First-principles data

ZnSiO3 in C2/m by MACE-MPA-0 (machine-learned potential) (remark: doubtful: it relaxed to a cell whose proportions differ from the given one's by over 8%) -> formation energy -2.3 eV/atom [expt.: ZnSiO3 (phase not stated): formation enthalpy -1260 kJ/mol (298 K)]
LiTaO3 in P4/mbm by PBE0 (remark: doubtful: the step to a band edge, which was taken from another method's bands, may not hold here) -> calculated band gap 4.6 eV [expt.: LiTaO3 (R3c): band gap 4.8 eV]